Computed values

crystal & space group & method & mean imaginary part of the interband dielectric function from 800 to 2500 nm \\
\hline
La$_3$SiSb & Cmmm & r2SCAN+rVV10 & 22 \\
La$_2$Rh$_3$Pt & R$\bar{3}$m & r2SCAN meta-GGA & 45 \\
LaPd$_2$B$_2$C & I4/mmm & r2SCAN meta-GGA & 12 \\
Nb2BN & Cmcm & r2SCAN meta-GGA & 25 \\
Sr2RuRh3Si4 & P-4m2 & r2SCAN meta-GGA & 21 \\
YCuAl$_3$ & I4mm & r2SCAN meta-GGA & 36 \\
ZrTa3Ru4 & Pmmm & r2SCAN meta-GGA & 39 \\
V$_3$Ga & Cmcm & r2SCAN meta-GGA & 46 \\
Ti$_2$Ni$_3$Si$_4$ & Cmce & r2SCAN meta-GGA & 34 \\
TiMnCo2 & P4/mmm & r2SCAN meta-GGA & 23 \\
Hf$_3$TiC$_2$As$_2$ & P3m1 & r2SCAN meta-GGA & 11 \\
Ti$_2$MoAl & P4/mmm & r2SCAN meta-GGA & 30 \\
NbRu$_2$Zn & P4/mmm & r2SCAN meta-GGA & 24 \\
Sc$_5$Ni$_4$Ge$_6$ & Immm & r2SCAN meta-GGA & 26 \\
Mg$_3$Ir$_2$Ga$_9$ & Immm & r2SCAN meta-GGA & 37 \\
LaZrAu$_2$Ga$_2$ & P$\bar{6}$m2 & r2SCAN meta-GGA & 22 \\
Ho3Pt2Ga9 & Immm & r2SCAN meta-GGA & 30 \\
CaFeRuGe$_2$ & I$\bar{4}$m2 & r2SCAN meta-GGA & 20 \\
La$_4$Rh$_3$Ge & Pmm2 & r2SCAN meta-GGA & 28 \\
Ba$_3$PdPt & C2/m & r2SCAN meta-GGA & 19 \\
Ca$_3$Ga$_5$ & Cmcm & r2SCAN meta-GGA & 24 \\
Ta$_2$Pd$_6$Pt & C2/m & r2SCAN meta-GGA & 41 \\
Rh$_2$IrSe$_6$ & C2/m & r2SCAN meta-GGA & 17 \\
CoPdPt$_2$ & R$\bar{3}$m & r2SCAN meta-GGA & 53 \\